DFT results

| formula | symmetry | case | method | remark | result |
|---|---|---|---|---|---|
| bare W(110) vs. a-SiO<sub>2</sub> (4.1 OH/nm²) | - | initial uptake of Hf(NO3)4 after the inhibitor acetylacetone (enol) (100 Pa; a layer with a one-molecule gap in each cell wherever it stays), precursor partial pressure 10 Pa | transition-state theory on optB88-vdW//r²SCAN+rVV10 (no better than guessing on published processes) | r2SCAN+rVV10 missed its lab check on sticking probabilities; first steps on ideal surfaces, not a film's selectivity; one patch of a glass that a learned potential made; the limits are for a further step that takes 1 s or no time; the slab has a lower form; this approach missed its lab check on selectivity; uptake on W(110) may be too high | lower limit of log10 of the uptake rate on W(110) over that on SiO2 (150 °C) 0.0; upper limit of log10 of the uptake rate on W(110) over that on SiO2 (150 °C) 1.5 |
| a-SiO<sub>2</sub> with an OH site density of 4.1 sites/nm² | - | reaction SiMe2(nBu)(NMe2) → SiC8H21N(H)* (in which the surface's O-H bond parts, with what it took from the surface in brackets; SiMe2(nBu)(NMe2) = butyl(dimethylamino)dimethylsilane), 1.45 nm² slab cell, gas phase at 10 Pa | transition-state theory on rev-vdW-DF2//r²SCAN+rVV10 | this method missed its lab check on sticking probabilities; one patch of a glass that a learned potential made; the product can fall back, so it assumes a further step that takes 1 s; the saddle may be that of another motion; the slab has a lower form | log10 of the net rate per site in s⁻¹, ignoring competing reactions (150 °C) -0.1; log10 of the net rate per site in s⁻¹, ignoring competing reactions (250 °C) -3.2; log10 of the net rate per site in s⁻¹, ignoring competing reactions (350 °C) -5.3; log10 of the net rate per site in s⁻¹, ignoring competing reactions (450 °C) -6.8 |
| bare Mo(110) | - | reaction MoCp2H2 → MoH(C5H5)2* + H* (MoCp2H2 = bis(cyclopentadienyl)dihydridomolybdenum) at a full inhibitor layer of butanethiol (bound by BuSH → C4H9S* + ½ H2; 5.9 per nm²), less one molecule per cell,, 1.54 nm² cell, gas at 10 Pa | transition-state theory on r²SCAN+rVV10 | not checked against measurements; assumes that the H is carried off; from a constrained structure, not a true saddle; the inhibitors move aside, over an unknown barrier; the top may be a constrained point on the way into the layer; with estimated vibrations | log10 of the net rate per site in s⁻¹, ignoring competing reactions (150 °C) -10.4; log10 of the net rate per site in s⁻¹, ignoring competing reactions (250 °C) -8.6; log10 of the net rate per site in s⁻¹, ignoring competing reactions (350 °C) -7.4 |
| trifluoroacetylacetone (enol) adsorbed on bare Ge(100), with buckled dimers (p(2×2)) | - | coverage 0.78 per nm², intact | rev-vdW-DF2//r²SCAN+rVV10 | the same calculation in r2SCAN+rVV10 missed its lab check | adsorption energy (negative if bound) -1.20 eV |
| reaction Ru(dmbd)(CO)3(g) + 2 [Al(CH3)2Cl]2(g) → RuAl2(s) + 2 Al(CH3)Cl2(g) + dmbd(g) + 3 CO(g) + 6 CH3(g) | - | dmbd: 2,3-dimethylbutadiene | RPBE//rev-vdW-DF2 | this method missed its lab check, putting depositions too far uphill | electronic reaction energy 12.67 eV; reaction free energy with each gas at 1 bar (200 °C) 5.54 eV; reaction free energy with each gas at 1 bar (300 °C) 4.23 eV; reaction free energy with each gas at 1 bar (400 °C) 2.95 eV |
| gas-phase negative ion formation via e⁻ + SnF<sub>2</sub> → SnF + F⁻ | - | - | ωB97M-V//ωB97X-D3(BJ) | not checked against measurements | thermochemical threshold energy at 0 K 1.88 eV |
| amorphous In-Ga-Zn-O (In:Ga:Zn = 3:1:2) | - | Zn atom (bonded to 5 O; 3.02 Å from the defect) at interstitial H (charge -1; as H on metal; nearest metals In at 1.8 Å, Zn at 1.8 Å, In at 2.8 Å, Zn at 2.8 Å and Zn at 3.0 Å) | r2SCAN | such values missed their lab check; a learned potential made the glass; usually not the lowest form at this charge; includes a lasting rearrangement of the glass | quadrupole coupling C_Q of ⁶⁷Zn 28.1 MHz; field-gradient asymmetry η 0.34 |
| hexagonal lanthanum oxide | P-3m1, #164 | cobalt substituting for lanthanum, most stable configuration of each charge state | r2SCAN | not checked against measurements | relaxation volume (charge 0) -3.5 Å³ |